{"compound": "Mg2Co2Sn", "space_group": "P4/mbm", "method": "HSE", "remark": "doubtful: it relaxed to a cell whose proportions differ from the given one's by over 8%", "average DOS within approximately ±0.2 eV of the Fermi level [states/eV per atom]": 0.314, "spin polarization near the Fermi level [%]": -25.84, "largest local spin magnetic moment μ_spin [Bohr magnetons]": 2.031}
{"compound": "VSi4", "space_group": "Im-3m, No. 229", "method": "SCAN", "average DOS within approximately ±0.2 eV of the Fermi level [states/eV per atom]": 0.486}
{"compound": "VPt2Se6", "space_group": "P-3m1, No. 164", "system": "at the lattice parameters of VPt2S6", "method": "r²SCAN+D3(BJ)", "average DOS within approximately ±0.2 eV of the Fermi level [states/eV per atom]": 0.327, "spin polarization near the Fermi level [%]": 62.71, "largest local spin magnetic moment μ_spin [Bohr magnetons]": 1.557}
{"compound": "TaMoCo3Al3", "space_group": "Pmm2, No. 25", "method": "GGA-PBEsol", "average DOS within approximately ±0.2 eV of the Fermi level [states/eV per atom]": 0.885, "spin polarization near the Fermi level [%]": -15.54, "largest local spin magnetic moment μ_spin [Bohr magnetons]": 0.997}
{"compound": "TeSe", "space_group": "F-43m", "method": "r²SCAN", "average DOS within approximately ±0.2 eV of the Fermi level [states/eV per atom]": 0.948, "mean Fermi velocity ⟨vF⟩ [10⁵ m/s]": 4.813, "energy relative to the P1 phase [meV atom⁻¹]": 575.2}
{"compound": "Co2ZrSi2", "space_group": "I4/mmm, No. 139", "system": "-3% [100] uniaxial strain, lateral dimensions fixed", "method": "LDA", "average DOS within approximately ±0.2 eV of the Fermi level [states/eV per atom]": 0.485}
{"compound": "Ru2NiCu5", "space_group": "P3m1, No. 156", "method": "vdW-DF3-opt2", "average DOS within approximately ±0.2 eV of the Fermi level [states/eV per atom]": 0.836}
{"compound": "Hf2Mn2N", "space_group": "Cmmm, No. 65", "method": "PBEsol+SOC", "average DOS within approximately ±0.2 eV of the Fermi level [states/eV per atom]": 0.780, "largest local spin magnetic moment μ_spin [Bohr magnetons]": 2.405, "maximum absolute m_orb over all atomic sites [Bohr magnetons]": 0.018}
{"compound": "Al3AsSb2", "space_group": "Cm, No. 8", "system": "at the lattice parameters of Ga3AsSb2", "method": "r²SCAN", "average DOS within approximately ±0.2 eV of the Fermi level [states/eV per atom]": 0.356}
{"compound": "PtNiAl2", "space_group": "Fm-3m, No. 225", "method": "GGA-PBEsol", "average DOS within approximately ±0.2 eV of the Fermi level [states/eV per atom]": 0.386, "mean Fermi velocity ⟨vF⟩ [10⁵ m/s]": 7.975, "Hill shear modulus [GPa]": 49.00, "Young's modulus (Voigt–Reuss–Hill average) [GPa]": 135.3, "elastic tensor component C11 [GPa]": 208.2, "elastic tensor component C12 [GPa]": 178.7}
{"compound": "Pb2FeMoO6", "space_group": "P4/mmm, No. 123", "method": "r²SCAN", "remark": "doubtful", "average DOS within approximately ±0.2 eV of the Fermi level [states/eV per atom]": 0.194, "spin polarization near the Fermi level [%]": -93.64, "largest local spin magnetic moment μ_spin [Bohr magnetons]": 4.028}
{"compound": "In3AlN3Sb", "space_group": "Pm, No. 6", "system": "at the lattice parameters of Ga3AlN3Sb", "method": "HSE", "average DOS within approximately ±0.2 eV of the Fermi level [states/eV per atom]": 0.140}
{"compound": "Pt4GeS5", "space_group": "R-3m, No. 166", "method": "HSE", "average DOS within approximately ±0.2 eV of the Fermi level [states/eV per atom]": 0.400}
{"compound": "MoVS4", "space_group": "R3m, No. 160", "method": "LDA", "average DOS within approximately ±0.2 eV of the Fermi level [states/eV per atom]": 0.531}
{"compound": "Ir7Al", "space_group": "Fm-3m, No. 225", "method": "HSE", "average DOS within approximately ±0.2 eV of the Fermi level [states/eV per atom]": 0.638}
{"compound": "TiPt3", "space_group": "Pmmn, No. 59", "method": "GGA-PBEsol", "average DOS within approximately ±0.2 eV of the Fermi level [states/eV per atom]": 0.430}
{"compound": "Ge3Si4C3", "space_group": "Cm, No. 8", "system": "under an applied pressure of 4 GPa", "method": "GGA-PBEsol", "remark": "doubtful: it relaxed to a cell whose proportions differ from the given one's by over 8%", "average DOS within approximately ±0.2 eV of the Fermi level [states/eV per atom]": 0.134}
{"compound": "NiAs-type NbS", "system": "under uniaxial strain of +3% in the [1-100] direction", "method": "r²SCAN", "average DOS within approximately ±0.2 eV of the Fermi level [states/eV per atom]": 0.643, "mean Fermi velocity ⟨vF⟩ [10⁵ m/s]": 5.429, "energy difference ΔE with respect to the unstrained lattice [meV atom⁻¹]": 7.201, "uniaxial stress (+ tensile, − compressive) [GPa]": 4.942}
{"compound": "Ir4Au5", "space_group": "I4/mmm, No. 139", "method": "GGA-PBEsol", "average DOS within approximately ±0.2 eV of the Fermi level [states/eV per atom]": 0.789}
{"compound": "NbMo3CN3", "space_group": "P3m1, No. 156", "method": "r²SCAN", "average DOS within approximately ±0.2 eV of the Fermi level [states/eV per atom]": 0.322}
{"compound": "orthorhombic TiPd martensite", "system": "under uniaxial strain of -2.4% in the [100] direction", "method": "vdW-DF-cx", "average DOS within approximately ±0.2 eV of the Fermi level [states/eV per atom]": 1.188, "mean Fermi velocity ⟨vF⟩ [10⁵ m/s]": 2.844}
{"compound": "CrNi3", "space_group": "Pmmm, No. 47", "system": "+0.5% (001) biaxial strain", "method": "optB86b-vdW", "remark": "doubtful: the cells may be in different spin or electronic states, so their differences needn't come from the stated change", "average DOS within approximately ±0.2 eV of the Fermi level [states/eV per atom]": 1.334}
{"compound": "La2Zn5Ga3", "space_group": "P-4m2, No. 115", "method": "r²SCAN", "remark": "doubtful", "average DOS within approximately ±0.2 eV of the Fermi level [states/eV per atom]": 0.326}
{"compound": "In3As2Sb", "space_group": "P-3m1, No. 164", "system": "under uniaxial strain of +2.4% in the [0001] direction", "method": "GGA-PBEsol", "average DOS within approximately ±0.2 eV of the Fermi level [states/eV per atom]": 0.480, "energy difference ΔE with respect to the unstrained lattice [meV atom⁻¹]": 2.107, "uniaxial stress (+ tensile, − compressive) [GPa]": 1.196}